amorphous 3:2:1 indium-gallium-zinc oxide, O atom (neighbours In at 2.11 Å (which has 6 O), In at 2.16 Å (6 O), In at 2.21 Å (6 O), Zn at 2.22 Å (5 O)), defect-free, melt-quenched sample 6, broadened by 1 eV, energy scale aligned to the experimental peak of ZnO by r2SCAN with a full core hole (remark: not checked against measurements; a learned potential made the glass) => peak cross-section of the O K-edge absorption (1st of 4 peaks) 1.07 Mb, peak cross-section of the O K-edge absorption (2nd of 4 peaks) 0.71 Mb, peak cross-section of the O K-edge absorption (3rd of 4 peaks) 0.67 Mb, peak cross-section of the O K-edge absorption (4th of 4 peaks) 0.68 Mb
amorphous In-Zn oxide (In:Zn = 1:2), O atom (neighbours Zn at 1.97 Å (which has 4 O), In at 2.07 Å (5 O), Zn at 2.10 Å (5 O), Zn at 2.41 Å (4 O); 2.37 Å from the defect) at an O vacancy (charge +2; the missing O was bonded to 2 In and 2 Zn; nearest metals Zn at 2.3 Å, Zn at 2.3 Å, In at 2.7 Å, In at 3.0 Å and Zn at 3.0 Å), 1 eV broadening, energy scale calibrated to ZnO's measured peak by r2SCAN with half a core hole (remark: not checked against measurements; a learned potential made the glass) => peak cross-section of the O K-edge absorption (1st of 3 peaks) 1.34 Mb, peak cross-section of the O K-edge absorption (2nd of 3 peaks) 0.70 Mb, peak cross-section of the O K-edge absorption (3rd of 3 peaks) 0.70 Mb